Calculated properties

Formula  System  Method  Remark  Result
amorphous In-Ga-Zn oxide (In:Ga:Zn = 4:2:3)  Zn atom (bonded to 4 O at 1.89 to 2.19 Å), defect-free, quenched sample 1  HSE06 on r2SCAN geometries  such values missed their lab check; a learned potential made the glass  ⁶⁷Zn quadrupolar coupling constant C_Q -27.2 MHz
amorphous indium gallium zinc oxide with an atomic ratio of In:Ga:Zn = 1:1:4  Zn atom (bonded to 4 O; 2.94 Å from the defect) at an O vacancy holding one H (charge -1; as H on metal; the missing O was bonded to 4 Zn; nearest metals Zn at 1.5 Å, Zn at 1.7 Å, In at 2.1 Å, Zn at 2.7 Å and Zn at 3.3 Å)  r2SCAN  such values missed their lab check; a learned potential made the glass; it may ionize in a larger cell; metals trap two of the electrons, and in HSE06 such forms are almost never as stable as charge +1  ⁶⁷Zn quadrupolar coupling constant C_Q -14.5 MHz; electric-field-gradient (EFG) asymmetry η 0.68
a-InGaZnO4 model prepared by cooling at 270 K/ps  Zn atom (neighbours O at 1.98, 2.05, 2.09 and 2.33 Å; H at 1.74 Å; nearest metal In at 3.10 Å; 1.74 Å from the defect) at interstitial H (charge -1; as H on metal; nearest metals Zn at 1.7 Å, In at 2.0 Å, Zn at 2.1 Å, Ga at 2.7 Å and Ga at 3.4 Å)  r2SCAN  such values missed their lab check; a learned potential made the glass; usually not the lowest form at this charge; the sign means little, as η is near 1  ⁶⁷Zn quadrupolar coupling constant C_Q -19.8 MHz; electric-field-gradient (EFG) asymmetry η 0.97
amorphous indium gallium zinc oxide with an atomic ratio of In:Ga:Zn = 4:1:1  Zn atom (bonded to 4 O; 3.80 Å from the defect) at an O vacancy holding one H (charge -1; as H on metal; the missing O was bonded to 3 In and 1 Ga; nearest metals In at 2.2 Å, In at 2.2 Å, Ga at 2.6 Å, In at 2.9 Å and In at 3.0 Å)  HSE06 on r2SCAN geometries  such values missed their lab check; a learned potential made the glass; metals trap two of the electrons, and in HSE06 such forms are almost never as stable as charge +1; includes a lasting rearrangement of the glass  ⁶⁷Zn quadrupolar coupling constant C_Q 29.6 MHz
amorphous indium gallium zinc oxide with an atomic ratio of In:Ga:Zn = 5:1:6  Zn atom (bonded to 3 O and 1 H; to 4 O without the defect; 1.74 Å from the defect) at interstitial H (charge -1; as H on metal; nearest metals Zn at 1.7 Å, Zn at 1.7 Å, Zn at 1.8 Å, In at 2.9 Å and Zn at 3.3 Å)  HSE06 on r2SCAN geometries  such values missed their lab check; a learned potential made the glass; usually not the lowest form at this charge; includes a lasting rearrangement of the glass  ⁶⁷Zn quadrupolar coupling constant C_Q 24.0 MHz
amorphous Ga-Zn oxide (Ga:Zn = 1:5)  Zn atom (neighbours O at 1.91, 1.97, 2.00 and 2.13 Å; nearest metal Ga at 2.74 Å; 2.55 Å from the defect) at interstitial H (charge +1; as a hydroxyl; nearest metals Zn at 2.4 Å, Zn at 2.5 Å, Zn at 2.5 Å, Zn at 2.6 Å and Zn at 2.6 Å)  r2SCAN  such values missed their lab check; a learned potential made the glass; the sign means little, as η is near 1  ⁶⁷Zn quadrupolar coupling constant C_Q -22.3 MHz; electric-field-gradient (EFG) asymmetry η 0.91
amorphous In-Ga-Zn oxide (In:Ga:Zn = 1:3:2)  Zn atom (bonded to 4 O; 2.54 Å from the defect) at interstitial H (charge -1; as a hydroxyl; nearest metals Zn at 2.5 Å, In at 2.7 Å, Ga at 2.8 Å, In at 2.8 Å and In at 3.0 Å)  r2SCAN  such values missed their lab check; a learned potential made the glass; metals trap two of the electrons, and in HSE06 such forms are almost never as stable as charge +1; includes a lasting rearrangement of the glass  ⁶⁷Zn quadrupolar coupling constant C_Q -20.1 MHz; electric-field-gradient (EFG) asymmetry η 0.65
amorphous In-Ga-Zn oxide (In:Ga:Zn = 2:1:2)  Zn atom (bonded to 4 O at 1.95 to 2.09 Å), defect-free, quenched sample 3  r2SCAN  such values missed their lab check; a learned potential made the glass; the sign means little, as η is near 1  ⁶⁷Zn quadrupolar coupling constant C_Q 18.2 MHz; electric-field-gradient (EFG) asymmetry η 0.93
amorphous indium zinc oxide with an atomic In:Zn ratio of 1:3  Zn atom (with a share of the trapped electrons; neighbours O at 1.92 and 1.94 Å; nearest metal Zn at 2.39 Å; 1.74 Å from the defect) at an O vacancy holding one H (charge -1; as H on metal; the missing O was bonded to 1 In and 3 Zn; nearest metals Zn at 1.5 Å, Zn at 1.7 Å, Zn at 1.8 Å, Zn at 2.6 Å and Zn at 2.9 Å)  HSE06 on r2SCAN geometries  such values missed their lab check; a learned potential made the glass; metals trap two of the electrons, and in HSE06 such forms are almost never as stable as charge +1  ⁶⁷Zn quadrupolar coupling constant C_Q 45.6 MHz; electric-field-gradient (EFG) asymmetry η 0.28
amorphous In-Zn oxide (In:Zn = 1:2)  Zn atom (bonded to 4 O; 2.49 Å from the defect) at interstitial H (charge -1; as a hydroxyl; nearest metals Zn at 2.5 Å, Zn at 2.5 Å, Zn at 2.7 Å, In at 2.9 Å and Zn at 3.1 Å)  LAK on r2SCAN geometries  such values missed their lab check; a learned potential made the glass; it may ionize in a larger cell; metals trap two of the electrons, and in HSE06 such forms are almost never as stable as charge +1; includes a lasting rearrangement of the glass; the sign means little, as η is near 1  ⁶⁷Zn quadrupolar coupling constant C_Q -14.9 MHz
amorphous indium gallium zinc oxide with an atomic ratio of In:Ga:Zn = 2:1:1  Zn atom (bonded to 4 O; 3.89 Å from the defect) at an O vacancy (charge 0; the missing O was bonded to 2 In and 1 Ga; nearest metals Ga at 1.6 Å, In at 1.9 Å, In at 2.6 Å, Zn at 2.7 Å and Zn at 2.9 Å)  r2SCAN  such values missed their lab check; a learned potential made the glass  ⁶⁷Zn quadrupolar coupling constant C_Q -24.8 MHz; electric-field-gradient (EFG) asymmetry η 0.57
amorphous indium gallium zinc oxide with an atomic ratio of In:Ga:Zn = 1:1:2  Zn atom (bonded to 3 O; to 4 O without the defect; 2.19 Å from the defect) at an O vacancy (charge 0; the missing O was bonded to 1 In and 2 Zn; nearest metals In at 1.8 Å, Zn at 1.8 Å, Zn at 2.2 Å, Zn at 2.8 Å and In at 3.4 Å)  LAK on r2SCAN geometries  such values missed their lab check; a learned potential made the glass  ⁶⁷Zn quadrupolar coupling constant C_Q 21.6 MHz
amorphous Ga-Zn oxide (Ga:Zn = 1:1)  Zn atom (bonded to 4 O and 1 H; to 4 O without the defect; 1.63 Å from the defect) at an O vacancy holding one H (charge +1; as H on metal; the missing O was bonded to 1 Ga and 3 Zn; nearest metals Zn at 1.7 Å, Zn at 1.8 Å, Zn at 2.6 Å, Ga at 3.2 Å and Ga at 3.2 Å)  HSE06 on r2SCAN geometries  such values missed their lab check; a learned potential made the glass; includes a lasting rearrangement of the glass  ⁶⁷Zn quadrupolar coupling constant C_Q 10.5 MHz
amorphous In-Ga-Zn oxide (In:Ga:Zn = 1:3:6)  Zn atom (bonded to 5 O; 3.16 Å from the defect) at an O vacancy (charge +2; the missing O was bonded to 1 In, 1 Ga and 1 Zn; nearest metals Ga at 2.3 Å, Zn at 2.4 Å, In at 2.5 Å, Ga at 2.7 Å and Zn at 3.2 Å)  HSE06 on r2SCAN geometries  such values missed their lab check; a learned potential made the glass  ⁶⁷Zn quadrupolar coupling constant C_Q 17.3 MHz
amorphous indium zinc oxide with an atomic In:Zn ratio of 1:5  Zn atom (bonded to 5 O; to 4 O without the defect; 3.67 Å from the defect) at an O vacancy (charge +2; the missing O was bonded to 4 Zn; nearest metals Zn at 2.1 Å, Zn at 2.5 Å, Zn at 2.6 Å, Zn at 2.7 Å and Zn at 3.7 Å)  r2SCAN  such values missed their lab check; a learned potential made the glass; includes a lasting rearrangement of the glass  ⁶⁷Zn quadrupolar coupling constant C_Q -14.2 MHz; electric-field-gradient (EFG) asymmetry η 0.87
amorphous indium gallium zinc oxide with an atomic ratio of In:Ga:Zn = 2:2:1  Zn atom (neighbours O at 1.98, 1.99 and 2.23 Å; H at 1.65 Å; nearest metal Ga at 3.10 Å; 1.65 Å from the defect) at interstitial H (charge -1; as H on metal; nearest metals Zn at 1.6 Å, In at 2.0 Å, In at 3.3 Å, Ga at 3.4 Å and In at 3.6 Å)  HSE06 on r2SCAN geometries  such values missed their lab check; a learned potential made the glass; usually not the lowest form at this charge; includes a lasting rearrangement of the glass; the sign means little, as η is near 1  ⁶⁷Zn quadrupolar coupling constant C_Q 16.8 MHz; electric-field-gradient (EFG) asymmetry η 0.99
amorphous gallium zinc oxide with an atomic Ga:Zn ratio of 2:1  Zn atom (bonded to 4 O; 2.40 Å from the defect) at interstitial H (charge -1; as H on metal; nearest metals Zn at 1.6 Å, Zn at 1.7 Å, Zn at 2.4 Å, Zn at 2.8 Å and Ga at 3.5 Å)  LAK on r2SCAN geometries  such values missed their lab check; a learned potential made the glass; usually not the lowest form at this charge; includes a lasting rearrangement of the glass  ⁶⁷Zn quadrupolar coupling constant C_Q 20.9 MHz
amorphous indium gallium zinc oxide with an atomic ratio of In:Ga:Zn = 3:1:2  Zn atom (bonded to 5 O; 3.71 Å from the defect) at an O vacancy holding two H (charge +2; as one H on metal and a hydroxyl; the missing O was bonded to 2 In, 1 Ga and 1 Zn; nearest metals In at 2.0 Å, In at 2.2 Å, Ga at 2.2 Å, Zn at 2.9 Å and Ga at 3.4 Å)  LAK on r2SCAN geometries  such values missed their lab check; a learned potential made the glass  ⁶⁷Zn quadrupolar coupling constant C_Q 15.4 MHz
amorphous In-Zn oxide (In:Zn = 1:1)  Zn atom (bonded to 4 O at 1.92 to 1.98 Å), defect-free, quenched sample 2  r2SCAN with semicore states  such values missed their lab check; a learned potential made the glass  ⁶⁷Zn quadrupolar coupling constant C_Q 19.3 MHz